DFT results

| compound | symmetry | case | theory | remark | result |
|---|---|---|---|---|---|
| chlorine interstitial defect in amorphous In-Ga-Zn oxide of metal composition In:Ga:Zn = 5:1:6 | - | at a site where it rests at charge -1 as a chloride ion, with Cl bonded to Zn at 2.32 Å, Zn at 2.38 Å, In at 2.97 Å, Fermi level at the conduction band minimum, against ½Cl2 | HSE06 (relaxed in HSE06) | a learned potential made the glass; not checked against measurements; one site in one model | E_form, charge state -1 -0.53 eV |
| bare W(110) | - | Mo atom (in F4Mo; bonded to 4 F, and to W of the surface) of reacted MoF6 (split into F4Mo (on W) and 2 × F (on W)), coverage 0.88 per nm² | r2SCAN ΔSCF on r2SCAN+rVV10 geometries | not checked against measurements; other products may be lower; less sure for a transition metal in a compound | ΔE_B(Mo 3d5/2) relative to Mo bound to 6 F in MoF6(g), with the adsorbate-free work function φ added to the Fermi-referenced E_B -10.03 eV; initial-state contribution to ΔCEBE(Mo 3d5/2) w.r.t. Mo bonded to 6 F in an isolated MoF6 molecule, with the work function φ of the adsorbate-free slab added -5.13 eV; core-hole screening part of ΔE_B(Mo 3d5/2) relative to Mo coordinated by 6 F in MoF6(g), with the adsorbate-free work function Φ added -4.90 eV |
| GaAuLi2 | F-43m, No. 216 | - | PBEsol | not checked against measurements | ρ₀λ figure of merit in the constant-mean-free-path approximation 8.86 ×10⁻¹⁶ Ω m² |
| monoclinic HfO2 | - | barium substitutional on hafnium, total magnetic moment 1 μB for q = +1 and 0 μB for q = 0 | DD-r2SCAN | - | ΔQ in the one-dimensional configuration coordinate diagram (+1/0) 2.98 amu^½ Å; largest atomic displacement between the +1 and 0 charge states 0.29 Å |
| La–Ce co-doped polar o-phase HfO2 (Pca2_1) with La on 6.25% and Ce on 3.12% of cation sites, compensated by vacancies on 1.56% of O sites | - | cell and ions relaxed to zero stress, single Hf29La2CeO63 SQS cell, single-domain state, 1 along the long axis, 3 along P measured from the fluorite phase | HSE06 | not checked against measurements | stiffness tensor element c44 89 GPa; stiffness tensor element c55 71 GPa; stiffness tensor element c66 111 GPa |
| second transition state in the aqueous cleavage of the Ga-O bond of Ga(OH)2(H2O)-OIn(OH)2(H2O) (a cluster model of an oxide of In, Ga, Zn or Sn, such as IGZO or ITO) by H3PO4 | - | 3 further explicit waters, etchant at 1 mol/L, a path on which the metal first binds the new group; at this point: Ga-O breaks | ωB97M-V/SMD//B3LYP-D4 | - | Ga-O Wiberg bond order (bond to the leaving group) 0.12; IAO-derived charge of the gallium center 1.35 e; IAO-derived partial atomic charge on the O being displaced -0.93 e |
| F-adsorbed NiSi(010) (7.1 atoms/nm² on the bare surface, Pnma setting with b shortest) | - | reaction 1/2 F2(g) → F(surface), periodic surface cell, 1.13 nm² in area | rev-vdW-DF2//r2SCAN+rVV10 | not checked against measurements; a rebuilt layer, which a real surface needn't reach; the starting surface has a lower form | mean differential reaction energy over the range from zero to this coverage -4.17 eV; mean energy change of the reaction on going from 3.5 nm⁻² to this coverage -3.98 eV |
| β-Ga2O3 | C2/m, No. 12 | complex of a vacant oxygen site and the hydrogen interstitial, 3-fold Ga-coordinated O site, mean distance 1.91 Å, total magnetic moment 0 μB for q = +3 and 1 μB for q = +2, metastable configuration for q = +3 | HISS | it has rearranged away from the named sites; one charge is never the lowest (negative U); the pair isn't bound at some charges; one vibration describes it poorly; the host also self-traps holes; such barriers missed their lab check, and real ones can be far lower | classical h⁺ capture barrier (CCD curve crossing, q_initial = +2) 0.35 eV |
| gaseous In(OH)3 | - | - | PBE0-D3(BJ) | - | magnitude of the dipole moment 0.00 D; HOMO energy, E_HOMO -8.75 eV; calculated ΔE_HOMO-LUMO 6.69 eV; zero-point vibrational energy (ZPVE) 103.3 kJ/mol; entropy at 298 K and standard pressure 336 J/(mol K); wavenumber of the strongest IR-active mode in the harmonic approximation 276 cm^-1 |
| F2 adsorbed on fluorinated α-Al2O3(0001), with 15.3 bridging F per nm² | - | coverage 0.73 per nm², intact | r2SCAN+rVV10 | not checked against measurements | binding energy to the surface (negative if bound) -0.12 eV |
| bond scission of adsorbed SiHCl3 that gives SiHCl2* and Cl* on iridium (111) | - | - | RPBE//rev-vdW-DF2 | not checked against measurements | ΔE of reaction with adsorbates at infinite separation -0.84 eV |
| Al/Sc-terminated Al3Sc(111) with adsorbed AlH(CH3)Cl | - | - | detailed balance with unit sticking on RPBE//rev-vdW-DF2 | the same calculation in rev-vdW-DF2 missed its lab check on binding energies; some starts fell apart, so it may be short-lived | log10(k_d/s⁻¹) for desorption at 200 °C 7.1; log10(k_d/s⁻¹) for desorption at 300 °C 8.8; log10(k_d/s⁻¹) for desorption at 400 °C 10.0 |
| vapor-phase ligand metathesis of Rh(CH2CHCH2)3 with AlH(CH3)2 giving RhH(CH2CHCH2)2 and Al(CH2CHCH2)(CH3)2 | - | - | PBE0-D3(BJ)//ωB97X-D3(BJ) | not checked against measurements | enthalpy change at 298 K from the separated reactants to the singlet activated complex of step 1 of 2 5.4 kJ/mol |
| C2H4 adsorbed on Ru(10-15) | - | - | RPBE//rev-vdW-DF2 | the same calculation in rev-vdW-DF2 missed its lab check | ΔE_ads (negative for stable adsorption) -1.10 eV; formation energy ΔE_f with respect to gaseous CH4 and H2 1.33 eV |
| RuHCl3* + H* → RuCl3* + H2* on Al-terminated RuAl(100) | - | - | harmonic transition-state theory on optB88-vdW//rev-vdW-DF2 | the same calculation in rev-vdW-DF2 missed its lab check on barriers; a stray imaginary mode, so a lower structure may lie near; a lower minimum lies just before the saddle; no saddle was found on the path | log10(k_f/s⁻¹) at 200 °C, per site at unit coverages 4.9; log10(k_f/s⁻¹) at 300 °C, per site at unit coverages 7.1; log10(k_f/s⁻¹) at 400 °C, per site at unit coverages 8.8 |
| wurtzite AlN | P63mc | C on N's site next to O on N's site, in its lowest form at each charge | HSE06 | the pair may not be bound; not checked against measurements | minimum principal component of the elastic dipole tensor, charge state +2, Fermi level at the valence band maximum (positive for expansion) -2.6 eV; intermediate principal component of the defect elastic dipole in charge state +2, Fermi energy at the valence-band maximum, positive for a defect that expands the host 3.3 eV; maximum eigenvalue of the elastic dipole tensor P_ij for q = +2 and E_F = E_VBM (positive = expansive) 14.4 eV |
| Ti(OH)3-NHTi(OH)3 + NH3 reaction in water (Ti–N cleavage, cluster model of an oxidized Ti nitride surface) | - | explicit solvation by 3 further H2O, 1 mol dm⁻³ etchant, mechanism in which the metal first coordinates the new ligand | r2SCAN-D4/SMD//B3LYP-D4 | this method missed its lab check; the change with temperature is unreliable; the metal has fewer neighbors than in many solids, so may react far more easily than its film; the metal may hold too few waters; ωB97M-V's barriers on metals are below measured ones; forms with a further bridge, which can be much lower, were left out | log10 of the Eyring rate constant per bond (s⁻¹) at 80 °C and 1 M etchant 6.2 |
| clean Rh(111) surface | - | surface Rh atom (bonded to 9 Rh, and to Zn of the adsorbate; level with the adsorbate-free surface's top heavy atom; one of 3 alike) beside reacted ZnMe2 (split into CH3Zn (on Rh) and CH3 (on Rh)), adsorbed at an areal density of 1.01/nm² | r2SCAN+rVV10 | other products may be lower | minimum Rh–Rh bond length 2.65 Å; maximum bond distance r_max(Rh–Rh) 2.72 Å; r(Rh_surf–Zn_ads) 2.59 Å |
| perovskite SrTiO3 with 1 Ga for Ti and 1 Ta for Ti in 8 formula units | - | lowest arrangement found, stress-free, space group R3, pseudocubic axes a ≤ b ≤ c | PBEsol | the same calculation in PBEsol on the r2SCAN+rVV10 structure missed its lab check | ε_∞ along a 5.74; high-frequency dielectric constant along b 5.74; optical permittivity ε_∞ along c 5.74 |
| GaAs | - | tin substitutional on arsenic, net charge -1 per defect, number density 1 x 10^20/cm^3, scattering by free charge carriers excluded | PBEsol (partly with r2SCAN force constants) + T-matrix and Boltzmann transport | the same calculation in r2SCAN missed its lab check on dopants that give free carriers; the defect's scattering is probably a little low | lattice thermal conductivity reduction at 300 K 27 %; Δ(1/κ) at 300 K 11 m K/kW |
| 3-layer stack of H-MoTe2 in AbA BcB AbA stacking | - | bottom-up stacking notation, uppercase anions | rev-vdW-DF2 | not checked against measurements | avg. ESP at layer 2 atoms minus avg. ESP at layer 1 atoms (bottom-up numbering) -43.4 mV; avg. ESP at layer 3 atoms minus avg. ESP at layer 2 atoms (bottom-up numbering) 43.4 mV |
| baddeleyite-type ZrO2 (P21/c) containing compensating V_O on 3.12% of the O sublattice and 6.25% Sr (cation basis) that fills in turn neighboring cation planes whose normal is the polar phase's b axis | - | Zr30Sr2O62 cell at its equilibrium lattice parameters | r2SCAN | not checked against measurements | minimum pseudocubic lattice parameter 5.161 Å; b_pc (a_pc ≤ b_pc ≤ c_pc) 5.256 Å; longest pseudocubic lattice parameter 5.345 Å |
| OH-terminated α-cristobalite SiO2(101) bearing 4.9 single Si–OH groups per square nanometer | - | C atom (in a molecule with no bond to the surface; bonded to 3 H and C; one of 2 alike) of intact adsorbed SiMe3(NEt2), adsorbed at an areal density of 0.61/nm² | r2SCAN on r2SCAN+rVV10 geometries | - | ground-state partial charge on C from Bader analysis 0.02 e; Q_Bader of C (final state, incl. core-hole charge) -1.09 e; adsorbate Bader electron gain in the core-hole state (overstates charge transfer) 0.05; highest minus lowest initial-state C 1s core-level shift (CLS) among like atoms 0.18 eV |
| second transition state in the aqueous cleavage of the Si-O bond of Si(OH)3-OB(OH)3⁻ (a cluster model of borosilicate glass) by HF | - | 3 further explicit waters, etchant at 1 mol/L, associative path; at this point: Si-O breaks | ωB97M-V/SMD//B3LYP-D4 | - | Si-O Wiberg bond order (bond to the leaving group) 0.24; IAO-derived charge of the silicon center 1.93 e; IAO-derived partial atomic charge on the O being displaced -0.78 e |